With r2SCAN+rVV10, we obtain for a surface Hf atom (bonded to 6 O, and to O and C of the adsorbate; 0.9 Å below the adsorbate-free surface's top heavy atom) beside intact adsorbed CO2 on clean monoclinic HfO2(-111) slab (coverage 0.76 per nm²) a minimum Hf–O bond length of 2.06 Å, a largest bonded Hf–O distance of 2.29 Å, a Hf–O bond length to the adsorbate of 2.27 Å and a Hf–C bond length to the adsorbate of 2.52 Å.
Calculations on the F(i)-B(Si) associate in diamond cubic silicon (Fd-3m) (charge 0, atom: Si with 1 F at 1.77 Å, 1 B at 2.01 Å and 2 Si at 2.37 Å, 1.8 Å from the defect) with r2SCAN ΔSCF (remark: such values missed their lab check; one k-point can split like atoms by about 0.3 eV; the frozen core may make Si's shifts 10 to 20% too large) yield a Si 2p core-electron binding energy shift (ΔCEBE) relative to the pristine lattice of 1.23 eV, an initial-state term of ΔE_B(Si 2p) (defective minus perfect crystal) of 1.03 eV and a screening contribution to the Si 2p binding-energy shift with respect to the pristine crystal of 0.20 eV.
Calculations on an O atom (neighbours Zn at 1.92 Å (which has 4 O), Zn at 2.03 Å (4 O), In at 2.09 Å (6 O), In at 2.28 Å (6 O); 1.77 Å from the defect) at an O vacancy (charge +2; the missing O was bonded to 1 In, 1 Ga and 2 Zn; nearest metals Zn at 1.6 Å, In at 2.3 Å, Zn at 2.3 Å, Ga at 2.7 Å and In at 3.4 Å) in melt-quenched amorphous InGaZnO4 (quench rate 270 K/ps) with r²SCAN (remark: not checked against measurements; a learned potential made the glass; without the cell's charged background, about 0.2 eV higher per unit of positive charge; with the core hole its sign may differ) yield an initial-state O 1s binding energy relative to the average for oxygen in the defect-free film of 0.56 eV and a ΔE_B(O 1s, initial state) with respect to the same site in the defect-free cell of 1.02 eV.
With r²SCAN, we obtain for a Zn atom (neighbours O at 1.89, 1.95 and 1.97 Å; nearest metal Ga at 2.85 Å; 1.75 Å from the defect) at an O vacancy (charge +1; the missing O was bonded to 2 Ga and 1 Zn; nearest metals Zn at 1.8 Å, Ga at 1.8 Å, Ga at 2.9 Å, Ga at 3.2 Å and Ga at 3.2 Å) in amorphous In-Ga-Zn oxide (In:Ga:Zn = 1:2:1) (remark: not checked against measurements; a learned potential made the glass; the isotropic part lacks core polarization; this form is never the stable one in HSE06) a ⁶⁷Zn isotropic hf coupling of 84.0 MHz, a ⁶⁷Zn hyperfine principal value (smallest in magnitude) of 75.0 MHz, an intermediate-magnitude ⁶⁷Zn A-tensor principal component of 77.0 MHz and a ⁶⁷Zn hyperfine tensor eigenvalue of greatest magnitude of 101 MHz.